{"formula": "C10H5N3O2", "sg": "#33", "xc": "r2SCAN+rVV10", "2p-projected electron count per N site in the occupied bands": 2.9, "occupied N 2p band center relative to the valence band maximum [eV]": -3.55}
{"formula": "intermetallic MnAu12Zn3", "sg": "#187", "xc": "r²SCAN", "3d-projected electron count per Mn site in the occupied bands": 5.4, "centre of gravity of the occupied Mn 3d states with respect to the Fermi energy [eV]": -3.85, "5d-projected electron count per Au site in the occupied bands": 9.8, "centre of gravity of the occupied Au 5d states with respect to the Fermi energy [eV]": -4.77, "3d-projected electron count per Zn site in the occupied bands": 10, "centre of gravity of the occupied Zn 3d states with respect to the Fermi energy [eV]": -7.81}
{"formula": "intermetallic Ce2Rh3Sn5", "sg": "#36", "xc": "r²SCAN", "5s-projected electron count per Sn site in the occupied bands": 1.3, "centre of gravity of the occupied Sn 5s states with respect to the Fermi energy [eV]": -7.54, "5p-projected electron count per Sn site in the occupied bands": 2.5, "centre of gravity of the occupied Sn 5p states with respect to the Fermi energy [eV]": -2.95}
{"formula": "intermetallic La2PtAl", "sg": "#38", "xc": "r²SCAN", "3p-projected electron count per Al site in the occupied bands": 2.1, "centre of gravity of the occupied Al 3p states with respect to the Fermi energy [eV]": -1.90}